Calculated properties

Crystal & Case & Functional & Remark & Shortest bond length B-Cl [Å] & Longest bond length B-Cl [Å] & Bond length B-Ge (to the surface) [Å] & Height above the adsorbate-free surface's top heavy atom [Å] \\
\hline
clean (100) surface of germanium with p(2×2) ordering of buckled dimers & B atom (bonded to 3 Cl, and to Ge of the surface) of intact adsorbed BCl3, coverage 0.78 per nm² & r2SCAN+rVV10 & partly dissociated, with a bond stretched by over 18%; at best metastable, as a reacted form is lower & 1.79 & 2.13 & 2.11 & 1.4 \\